Relaxed structures from a DFT study of Hf(NMe2)4 adsorbed on bare rutile GeO2(110)

They can include metastable forms and reference structures, such as a clean host or a free molecule. Learned potentials proposed many of the starting structures, and made any amorphous part.

A slab (C8Ge48H24HfN4O96), relaxed in r2SCAN+rVV10 with the first 72 atoms held:
181
Lattice="10.6193 0 0 3.3333 10.0826 0 0 0 36" pbc="T T F"
O 6.471 0.84 5
O 8.796 2.521 5
O 11.121 4.201 5
O 2.828 5.881 5
O 5.153 7.562 5
O 7.479 9.242 5
Ge 5.308 0 6.067
Ge 7.633 1.681 6.067
Ge 9.959 3.361 6.067
Ge 12.284 5.041 6.067
Ge 3.99 6.722 6.067
Ge 6.316 8.402 6.067
O 8.778 0.096 6.162
O 4.163 1.584 6.163
O 11.103 1.776 6.162
O 6.489 3.264 6.163
O 2.809 3.457 6.162
O 8.814 4.944 6.163
O 5.135 5.137 6.162
O 11.139 6.625 6.163
O 7.46 6.818 6.162
O 2.846 8.305 6.163
O 9.786 8.498 6.162
O 5.171 9.986 6.163
Ge 10.618 0 6.459
Ge 2.324 1.68 6.459
Ge 4.649 3.361 6.459
Ge 6.975 5.041 6.459
Ge 9.3 6.722 6.459
Ge 11.626 8.402 6.459
O 6.47 0.84 7.44
O 8.796 2.52 7.44
O 11.121 4.2 7.44
O 2.827 5.881 7.44
O 5.153 7.561 7.44
O 7.478 9.242 7.44
O 10.617 0 8.256
O 2.323 1.68 8.256
O 4.649 3.361 8.256
O 6.974 5.041 8.256
O 9.299 6.722 8.256
O 11.625 8.402 8.256
Ge 6.47 0.84 9.282
Ge 8.795 2.52 9.282
Ge 11.121 4.2 9.282
Ge 2.827 5.881 9.282
Ge 5.152 7.561 9.282
Ge 7.478 9.242 9.282
O 8.347 0.692 9.391
O 4.593 0.988 9.39
O 10.672 2.372 9.391
O 6.918 2.668 9.39
O 2.378 4.053 9.391
O 9.244 4.349 9.39
O 4.704 5.733 9.391
O 11.569 6.029 9.39
O 7.029 7.413 9.391
O 3.276 7.71 9.39
O 9.355 9.094 9.391
O 5.601 9.39 9.39
Ge 1.161 0.84 9.512
Ge 3.486 2.52 9.512
Ge 5.811 4.201 9.512
Ge 8.137 5.881 9.512
Ge 10.462 7.562 9.512
Ge 12.788 9.242 9.512
O 10.617 -0.001 10.677
O 2.323 1.68 10.677
O 4.649 3.36 10.677
O 6.974 5.041 10.677
O 9.3 6.721 10.677
O 11.625 8.402 10.677
O 6.464 0.837 11.245
O 11.122 4.198 11.249
O 8.822 2.535 11.254
O 2.805 5.866 11.261
O 5.155 7.569 11.252
O 7.473 9.243 11.268
Ge 7.642 1.691 12.376
Ge 3.98 6.712 12.391
Ge 6.32 8.399 12.447
Ge 8.638 10.076 12.436
O 8.741 0.144 12.529
O 4.204 1.531 12.539
O 6.524 3.217 12.526
Ge 9.995 3.394 12.482
O 2.785 3.496 12.538
O 8.839 4.907 12.548
Ge 12.244 5.016 12.481
O 5.099 5.187 12.529
O 11.167 6.589 12.548
O 7.421 6.871 12.549
O 2.877 8.255 12.53
O 9.748 8.553 12.545
Ge 2.327 1.685 12.602
O 11.075 1.808 12.553
Ge 4.653 3.363 12.617
Ge 6.973 5.044 12.636
Ge 11.62 8.401 12.638
O 5.206 9.933 12.555
Ge 13.944 10.075 12.594
Ge 9.3 6.721 12.653
O 8.778 2.516 13.647
O 6.489 0.851 13.656
O 11.123 4.203 13.726
O 2.828 5.889 13.664
O 5.136 7.545 13.669
O 7.489 9.243 13.716
O 2.353 1.681 14.464
O 4.669 3.378 14.469
O 6.964 5.04 14.491
O 9.294 6.743 14.504
O 11.629 8.409 14.498
O 13.919 10.054 14.462
Ge 6.483 0.855 15.441
Ge 8.8 2.535 15.419
Ge 2.805 5.878 15.439
Ge 5.138 7.557 15.468
Ge 1.153 0.822 15.625
Ge 7.483 9.249 15.557
O 4.643 0.989 15.722
O 10.622 2.362 15.663
O 2.387 4.088 15.733
O 5.597 9.356 15.665
O 8.331 0.753 15.768
Ge 3.53 2.559 15.762
O 6.963 2.62 15.764
O 9.253 4.279 15.756
O 4.637 5.782 15.769
Ge 8.138 5.885 15.836
O 11.634 5.99 15.812
O 6.968 7.454 15.755
Ge 10.48 7.565 15.847
O 3.294 7.678 15.754
O 9.356 9.18 15.775
Ge 12.785 9.249 15.85
Ge 5.823 4.221 15.853
Ge 11.132 4.152 15.986
O 0.066 0.087 16.919
O 2.292 1.668 16.861
O 4.655 3.355 16.919
O 6.968 5.063 16.94
O 9.305 6.732 16.93
O 11.642 8.421 16.951
H 7.262 9.334 17.47
H 5.036 7.778 17.718
N 11.178 3.854 17.907
H 9.166 3.18 18.172
H 2.427 4.833 18.162
H 9.374 4.94 18.342
C 9.835 3.968 18.526
H 11.627 5.875 18.47
C 12.035 4.863 18.571
C 6.969 9.443 18.613
H 12.402 9.79 18.606
Hf 1.271 1.341 18.692
C 4.943 8.242 18.735
N 5.592 9.514 18.801
H 4.16 0.275 18.895
H 3.874 8.326 18.93
H 3.787 3.339 18.951
H 7.452 8.55 19.026
H 8.123 1.032 19.305
H 5.395 7.505 19.41
C 8.961 0.337 19.482
H 9.949 3.832 19.602
H 12.105 4.617 19.633
N 10.184 1.054 19.797
C 3.697 2.935 19.956
N 2.556 2.047 20.085
H 4.632 2.395 20.17
H 11.996 9.777 20.323
H 3.64 3.769 20.671
C 9.998 1.734 21.072
H 9.094 2.36 21.051
H 10.843 2.38 21.315
H 1.789 0.623 21.445
H 3.549 0.771 21.439
C 2.609 1.336 21.352
H 9.868 1.014 21.893
H 2.559 2.03 22.203

A slab (C8Ge48H24HfN4O96), relaxed in r2SCAN+rVV10 with the first 72 atoms held:
181
Lattice="10.6193 0 0 3.3333 10.0826 0 0 0 36" pbc="T T F"
O 6.471 0.84 5
O 8.796 2.521 5
O 11.121 4.201 5
O 2.828 5.881 5
O 5.153 7.562 5
O 7.479 9.242 5
Ge 5.308 0 6.067
Ge 7.633 1.681 6.067
Ge 9.959 3.361 6.067
Ge 12.284 5.041 6.067
Ge 3.99 6.722 6.067
Ge 6.316 8.402 6.067
O 8.778 0.096 6.162
O 4.163 1.584 6.163
O 11.103 1.776 6.162
O 6.489 3.264 6.163
O 2.809 3.457 6.162
O 8.814 4.944 6.163
O 5.135 5.137 6.162
O 11.139 6.625 6.163
O 7.46 6.818 6.162
O 2.846 8.305 6.163
O 9.786 8.498 6.162
O 5.171 9.986 6.163
Ge 10.618 0 6.459
Ge 2.324 1.68 6.459
Ge 4.649 3.361 6.459
Ge 6.975 5.041 6.459
Ge 9.3 6.722 6.459
Ge 11.626 8.402 6.459
O 6.47 0.84 7.44
O 8.796 2.52 7.44
O 11.121 4.2 7.44
O 2.827 5.881 7.44
O 5.153 7.561 7.44
O 7.478 9.242 7.44
O 10.617 0 8.256
O 2.323 1.68 8.256
O 4.649 3.361 8.256
O 6.974 5.041 8.256
O 9.299 6.722 8.256
O 11.625 8.402 8.256
Ge 6.47 0.84 9.282
Ge 8.795 2.52 9.282
Ge 11.121 4.2 9.282
Ge 2.827 5.881 9.282
Ge 5.152 7.561 9.282
Ge 7.478 9.242 9.282
O 8.347 0.692 9.391
O 4.593 0.988 9.39
O 10.672 2.372 9.391
O 6.918 2.668 9.39
O 2.378 4.053 9.391
O 9.244 4.349 9.39
O 4.704 5.733 9.391
O 11.569 6.029 9.39
O 7.029 7.413 9.391
O 3.276 7.71 9.39
O 9.355 9.094 9.391
O 5.601 9.39 9.39
Ge 1.161 0.84 9.512
Ge 3.486 2.52 9.512
Ge 5.811 4.201 9.512
Ge 8.137 5.881 9.512
Ge 10.462 7.562 9.512
Ge 12.788 9.242 9.512
O 10.617 -0.001 10.677
O 2.323 1.68 10.677
O 4.649 3.36 10.677
O 6.974 5.041 10.677
O 9.3 6.721 10.677
O 11.625 8.402 10.677
O 8.793 2.525 11.24
O 7.475 9.242 11.244
O 6.491 0.863 11.255
O 11.099 4.189 11.264
O 2.829 5.88 11.257
O 5.147 7.558 11.261
Ge 5.322 0.008 12.38
Ge 12.27 5.035 12.403
Ge 3.982 6.724 12.443
Ge 6.309 8.404 12.421
O 8.75 0.131 12.544
O 4.196 1.534 12.534
Ge 7.679 1.708 12.477
O 11.078 1.814 12.544
Ge 9.92 3.33 12.478
O 2.77 3.503 12.531
O 8.841 4.912 12.541
O 11.173 6.577 12.54
O 7.42 6.875 12.536
O 9.751 8.548 12.527
O 5.211 9.933 12.546
Ge 2.319 1.677 12.64
O 6.509 3.231 12.554
Ge 4.639 3.359 12.595
Ge 6.98 5.045 12.602
O 5.096 5.192 12.552
Ge 9.301 6.726 12.621
O 2.883 8.252 12.554
Ge 11.626 8.402 12.64
Ge 10.615 0.004 12.654
O 6.466 0.824 13.647
O 8.798 2.519 13.712
O 11.124 4.197 13.665
O 2.81 5.873 13.686
O 5.159 7.574 13.695
O 7.493 9.25 13.657
O 2.324 1.684 14.501
O 4.61 3.352 14.457
O 6.983 5.077 14.47
O 9.308 6.744 14.477
O 11.616 8.402 14.498
O 3.344 10.078 14.506
Ge 6.484 0.844 15.416
Ge 11.103 4.183 15.44
Ge 7.491 9.251 15.442
Ge 2.819 5.872 15.498
Ge 5.157 7.575 15.51
Ge 5.793 4.201 15.622
O 4.641 0.959 15.747
O 6.896 2.626 15.669
O 9.269 4.342 15.728
O 4.687 5.766 15.678
O 7.024 7.46 15.748
O 8.277 0.726 15.787
O 10.651 2.45 15.822
O 2.345 4.077 15.75
Ge 8.18 5.906 15.775
O 11.584 5.952 15.766
O 3.309 7.657 15.754
O 9.316 9.155 15.778
Ge 12.788 9.25 15.845
O 5.673 9.361 15.772
Ge 1.163 0.865 15.852
Ge 3.484 2.52 15.854
Ge 10.48 7.566 15.858
Ge 8.75 2.547 16.038
O 0.007 0.01 16.936
O 4.742 3.41 16.901
O 6.943 5.006 16.882
O 9.288 6.729 16.928
O 11.646 8.383 16.944
O 2.352 1.682 16.958
H 3.019 5.757 17.597
H 5.132 7.4 17.59
N 8.504 2.713 17.936
H 7.519 0.838 18.209
H 9.761 4.412 18.174
H 5.342 1.095 18.259
H 10.595 2.836 18.395
H 9.236 0.808 18.605
C 8.331 1.421 18.638
C 9.663 3.394 18.556
Hf 6.22 4.184 18.706
C 3.356 5.494 18.652
C 5.097 7.081 18.69
H 3.085 4.447 18.786
N 4.745 5.719 18.831
H 8.171 6.5 18.943
H 3.828 1.228 19.142
H 6.096 7.303 19.064
H 4.366 7.776 19.118
C 4.918 1.322 19.238
H 2.73 6.146 19.274
H 9.488 3.463 19.63
H 8.07 1.637 19.678
N 5.299 2.65 19.661
H 5.272 0.556 19.943
C 8.233 6.12 19.965
N 7.445 4.914 20.149
H 9.299 5.928 20.157
H 7.916 6.914 20.658
H 3.556 2.905 20.83
C 4.649 3.006 20.912
H 4.862 4.043 21.189
C 7.649 4.381 21.48
H 7.138 3.427 21.606
H 4.978 2.364 21.742
H 8.72 4.217 21.676
H 7.287 5.074 22.255

A slab (C8Ge48H24HfN4O96), relaxed in r2SCAN+rVV10 with the first 72 atoms held:
181
Lattice="10.6193 0 0 3.3333 10.0826 0 0 0 36" pbc="T T F"
O 6.471 0.84 5
O 8.796 2.521 5
O 11.121 4.201 5
O 2.828 5.881 5
O 5.153 7.562 5
O 7.479 9.242 5
Ge 5.308 0 6.067
Ge 7.633 1.681 6.067
Ge 9.959 3.361 6.067
Ge 12.284 5.041 6.067
Ge 3.99 6.722 6.067
Ge 6.316 8.402 6.067
O 8.778 0.096 6.162
O 4.163 1.584 6.163
O 11.103 1.776 6.162
O 6.489 3.264 6.163
O 2.809 3.457 6.162
O 8.814 4.944 6.163
O 5.135 5.137 6.162
O 11.139 6.625 6.163
O 7.46 6.818 6.162
O 2.846 8.305 6.163
O 9.786 8.498 6.162
O 5.171 9.986 6.163
Ge 10.618 0 6.459
Ge 2.324 1.68 6.459
Ge 4.649 3.361 6.459
Ge 6.975 5.041 6.459
Ge 9.3 6.722 6.459
Ge 11.626 8.402 6.459
O 6.47 0.84 7.44
O 8.796 2.52 7.44
O 11.121 4.2 7.44
O 2.827 5.881 7.44
O 5.153 7.561 7.44
O 7.478 9.242 7.44
O 10.617 0 8.256
O 2.323 1.68 8.256
O 4.649 3.361 8.256
O 6.974 5.041 8.256
O 9.299 6.722 8.256
O 11.625 8.402 8.256
Ge 6.47 0.84 9.282
Ge 8.795 2.52 9.282
Ge 11.121 4.2 9.282
Ge 2.827 5.881 9.282
Ge 5.152 7.561 9.282
Ge 7.478 9.242 9.282
O 8.347 0.692 9.391
O 4.593 0.988 9.39
O 10.672 2.372 9.391
O 6.918 2.668 9.39
O 2.378 4.053 9.391
O 9.244 4.349 9.39
O 4.704 5.733 9.391
O 11.569 6.029 9.39
O 7.029 7.413 9.391
O 3.276 7.71 9.39
O 9.355 9.094 9.391
O 5.601 9.39 9.39
Ge 1.161 0.84 9.512
Ge 3.486 2.52 9.512
Ge 5.811 4.201 9.512
Ge 8.137 5.881 9.512
Ge 10.462 7.562 9.512
Ge 12.788 9.242 9.512
O 10.617 -0.001 10.677
O 2.323 1.68 10.677
O 4.649 3.36 10.677
O 6.974 5.041 10.677
O 9.3 6.721 10.677
O 11.625 8.402 10.677
O 11.123 4.202 11.242
O 7.482 9.244 11.242
O 6.481 0.84 11.26
O 8.79 2.51 11.256
O 2.829 5.889 11.259
O 5.141 7.559 11.251
Ge 5.312 0.007 12.418
Ge 9.951 3.359 12.407
Ge 1.672 5.042 12.419
Ge 3.99 6.714 12.446
Ge 6.314 8.397 12.399
O 4.197 1.533 12.528
Ge 7.63 1.684 12.453
O 11.066 1.823 12.533
O 6.523 3.216 12.54
O 2.773 3.505 12.531
O 8.85 4.897 12.527
O 5.1 5.187 12.54
O 11.175 6.578 12.54
O 7.425 6.868 12.526
O 9.752 8.547 12.541
O 5.204 9.934 12.527
Ge 0.003 0.003 12.621
O 8.745 0.14 12.563
Ge 2.324 1.679 12.633
Ge 4.648 3.36 12.639
Ge 6.976 5.041 12.642
Ge 9.297 6.72 12.64
O 2.878 8.26 12.56
Ge 11.62 8.398 12.626
O 11.117 4.199 13.639
O 7.47 9.238 13.648
O 6.458 0.834 13.69
O 8.805 2.531 13.685
O 2.824 5.877 13.697
O 5.167 7.572 13.668
O 0.022 0.013 14.494
O 2.324 1.664 14.475
O 4.642 3.356 14.478
O 6.99 5.049 14.482
O 9.291 6.723 14.487
O 11.612 8.385 14.498
Ge 11.121 4.201 15.423
Ge 7.475 9.237 15.435
Ge 6.462 0.836 15.519
Ge 8.798 2.526 15.513
Ge 2.83 5.875 15.536
Ge 5.163 7.562 15.474
O 8.331 0.72 15.67
O 4.59 0.914 15.727
O 10.664 2.416 15.725
O 6.951 2.632 15.704
O 2.311 4.069 15.707
O 9.311 4.319 15.737
O 4.707 5.791 15.705
O 11.569 5.983 15.715
O 3.322 7.696 15.686
O 9.31 9.107 15.725
Ge 12.791 9.245 15.711
Ge 1.167 0.852 15.84
Ge 3.48 2.519 15.823
Ge 5.822 4.203 15.828
Ge 8.149 5.881 15.848
O 7.009 7.477 15.755
Ge 10.452 7.55 15.847
O 5.631 9.351 15.764
O 2.32 1.683 16.925
O 4.64 3.367 16.909
O 6.99 5.033 16.925
O 9.309 6.726 16.949
O 11.682 8.438 16.95
O 13.893 10.05 16.955
H 6.494 0.846 17.348
H 2.883 5.879 17.307
H 8.83 2.463 17.443
H 5.127 7.599 17.719
C 2.712 6.167 18.443
C 6.752 0.805 18.481
H 12.244 6.156 18.521
C 8.63 2.212 18.554
H 1.779 0.233 18.679
N 8.121 0.915 18.708
C 4.725 7.343 18.738
H 6.14 1.639 18.845
H 7.949 3.019 18.846
N 3.295 7.375 18.759
H 9.678 9.918 18.769
H 3.173 5.275 18.888
Hf 12.775 9.239 18.934
H 9.621 2.323 18.998
H 5.141 6.355 18.961
H 5.154 8.094 19.399
H 1.586 1.701 19.62
C 1.506 0.605 19.663
N 0.18 0.172 20.055
H 2.26 0.255 20.386
N 11.544 8.554 20.431
H 12.404 6.631 20.633
H 10.632 6.664 20.77
H 7.247 0.295 20.898
C 11.56 7.21 20.996
H 9.55 8.938 21.054
C 10.571 9.329 21.186
C 10.519 0.634 21.403
H 10.569 1.733 21.463
H 9.531 0.319 21.732
H 0.638 0.242 22.117
H 11.648 7.257 22.09
H 10.789 9.277 22.262

A slab (C8Ge48H24HfN4O96), relaxed in r2SCAN+rVV10 with the first 72 atoms held:
181
Lattice="10.6193 0 0 3.3333 10.0826 0 0 0 36" pbc="T T F"
O 6.471 0.84 5
O 8.796 2.521 5
O 11.121 4.201 5
O 2.828 5.881 5
O 5.153 7.562 5
O 7.479 9.242 5
Ge 5.308 0 6.067
Ge 7.633 1.681 6.067
Ge 9.959 3.361 6.067
Ge 12.284 5.041 6.067
Ge 3.99 6.722 6.067
Ge 6.316 8.402 6.067
O 8.778 0.096 6.162
O 4.163 1.584 6.163
O 11.103 1.776 6.162
O 6.489 3.264 6.163
O 2.809 3.457 6.162
O 8.814 4.944 6.163
O 5.135 5.137 6.162
O 11.139 6.625 6.163
O 7.46 6.818 6.162
O 2.846 8.305 6.163
O 9.786 8.498 6.162
O 5.171 9.986 6.163
Ge 10.618 0 6.459
Ge 2.324 1.68 6.459
Ge 4.649 3.361 6.459
Ge 6.975 5.041 6.459
Ge 9.3 6.722 6.459
Ge 11.626 8.402 6.459
O 6.47 0.84 7.44
O 8.796 2.52 7.44
O 11.121 4.2 7.44
O 2.827 5.881 7.44
O 5.153 7.561 7.44
O 7.478 9.242 7.44
O 10.617 0 8.256
O 2.323 1.68 8.256
O 4.649 3.361 8.256
O 6.974 5.041 8.256
O 9.299 6.722 8.256
O 11.625 8.402 8.256
Ge 6.47 0.84 9.282
Ge 8.795 2.52 9.282
Ge 11.121 4.2 9.282
Ge 2.827 5.881 9.282
Ge 5.152 7.561 9.282
Ge 7.478 9.242 9.282
O 8.347 0.692 9.391
O 4.593 0.988 9.39
O 10.672 2.372 9.391
O 6.918 2.668 9.39
O 2.378 4.053 9.391
O 9.244 4.349 9.39
O 4.704 5.733 9.391
O 11.569 6.029 9.39
O 7.029 7.413 9.391
O 3.276 7.71 9.39
O 9.355 9.094 9.391
O 5.601 9.39 9.39
Ge 1.161 0.84 9.512
Ge 3.486 2.52 9.512
Ge 5.811 4.201 9.512
Ge 8.137 5.881 9.512
Ge 10.462 7.562 9.512
Ge 12.788 9.242 9.512
O 10.617 -0.001 10.677
O 2.323 1.68 10.677
O 4.649 3.36 10.677
O 6.974 5.041 10.677
O 9.3 6.721 10.677
O 11.625 8.402 10.677
O 8.796 2.523 11.236
O 7.478 9.239 11.237
O 6.493 0.859 11.252
O 11.121 4.196 11.275
O 2.829 5.874 11.282
O 5.135 7.54 11.265
Ge 5.322 0.004 12.377
Ge 6.304 8.396 12.393
O 8.748 0.133 12.544
O 4.199 1.53 12.522
Ge 7.684 1.705 12.476
O 11.083 1.812 12.544
Ge 9.931 3.337 12.46
O 8.841 4.913 12.53
Ge 1.676 5.05 12.47
O 11.171 6.581 12.543
Ge 3.955 6.703 12.493
O 7.421 6.874 12.537
O 2.882 8.257 12.549
O 9.746 8.546 12.531
O 5.211 9.927 12.532
Ge 10.616 0.002 12.641
Ge 2.322 1.672 12.624
O 6.514 3.225 12.551
Ge 4.642 3.357 12.583
O 2.779 3.496 12.551
Ge 6.984 5.042 12.589
O 5.104 5.18 12.563
Ge 9.303 6.723 12.622
Ge 11.629 8.397 12.633
O 6.452 0.826 13.641
O 8.804 2.527 13.707
O 11.107 4.207 13.661
O 5.167 7.564 13.676
O 7.478 9.252 13.654
O 2.831 5.882 13.781
O 2.34 1.65 14.485
O 4.633 3.332 14.455
O 7.001 5.06 14.464
O 9.297 6.727 14.484
O 11.618 8.386 14.48
O 3.354 10.072 14.493
Ge 6.482 0.813 15.41
Ge 11.101 4.195 15.425
Ge 7.477 9.257 15.438
Ge 5.163 7.586 15.452
Ge 5.874 4.112 15.575
O 8.279 0.7 15.697
O 6.903 2.586 15.672
O 2.333 4.059 15.68
O 7.01 7.461 15.747
Ge 1.148 0.866 15.846
O 4.642 0.965 15.779
O 10.681 2.449 15.766
Ge 3.45 2.522 15.794
O 9.269 4.327 15.758
O 4.765 5.799 15.804
Ge 2.814 5.881 15.83
Ge 8.171 5.89 15.81
O 11.553 5.947 15.789
Ge 10.464 7.548 15.829
O 3.354 7.693 15.776
O 9.298 9.141 15.757
Ge 12.777 9.256 15.802
O 5.655 9.35 15.774
Ge 8.79 2.504 16.009
O 10.584 0.039 16.923
O 2.36 1.67 16.94
O 4.666 3.499 16.881
O 6.912 4.974 16.89
O 9.275 6.738 16.941
O 11.619 8.4 16.898
N 8.603 2.541 17.836
N 3.006 5.73 17.843
H 7.021 1.158 18.037
H 2.38 3.678 18.072
H 9.899 4.125 18.219
Hf 5.197 5.245 18.151
H 3.122 7.839 18.188
H 11.723 4.91 18.255
C 2.155 4.673 18.442
H 4.706 8.885 18.372
H 8.599 0.496 18.508
C 7.986 1.406 18.497
H 6.455 9.067 18.477
H 10.599 2.53 18.635
C 9.675 3.13 18.608
C 2.693 6.951 18.634
H 12.234 7.097 18.693
N 5.771 7.092 18.76
H 7.907 7.18 18.752
H 4.636 2.31 18.932
C 5.592 8.523 18.889
H 7.266 5.644 19.314
C 7.085 6.734 19.321
H 7.762 1.693 19.53
H 2.305 4.68 19.525
H 9.334 3.267 19.641
H 3.1 6.823 19.643
C 4.717 2.745 19.927
N 5.063 4.157 19.858
H 5.517 8.811 19.948
H 3.755 2.601 20.44
H 7.149 7.042 20.372
H 5.473 2.183 20.491
C 5.197 4.701 21.198
H 5.388 5.774 21.171
H 6.015 4.217 21.752
H 4.277 4.54 21.778
